First-principles data

gallium titanium nitride GaTi<sub>3</sub>N<sub>2</sub> (P6<sub>3</sub>/mmc), Ag in dilute solid solution by r2SCAN → ΔH<sub>sol</sub>(Ag) 0.75 eV, enthalpy of solution of Ag at saturation 0.75 eV, relaxation volume of the Ag solute 3.7 Å3
FeB-type TiSi (Pnma), dilute Ag solute by LDA → ΔH<sub>sol</sub>(Ag) 1.82 eV, enthalpy of solution of Ag at saturation 1.82 eV, relaxation volume of the Ag solute 7.3 Å3